chlorinated monoclinic HfO2(-111), with 2.3 terminal Cl and 6.9 bridging Cl per nm², one impact of a neutral 25 eV Ar atom, incident along the normal, aimed at a point 0.1 Å from the highest atom, which is Cl, on a line that passes 0.07 Å from Cl 2.1 Å above the top and 0.70 Å from Hf 0.2 Å below the top, slab at 0 K; PBEsol on r2SCAN geometries (remark: not checked against measurements; one trajectory, not a mean); total-energy difference, final state (relaxed slab, departed species at rest) minus initial state (undisturbed slab, free projectile): 1.57 eV
Si(100)-(2×1), with one Cl on each dimer atom, one impact of a neutral 50 eV Ar atom, incident along the normal, aimed at a point 0.1 Å from the highest atom, which is Cl, on a line that passes 0.10 Å from Cl 1.9 Å above the top and 0.67 Å from Si at the top, slab at 0 K; r2SCAN+rVV10 on r2SCAN geometries (remark: not checked against measurements; one trajectory, not a mean); total-energy difference, final state (relaxed slab, departed species at rest) minus initial state (undisturbed slab, free projectile): 9.68 eV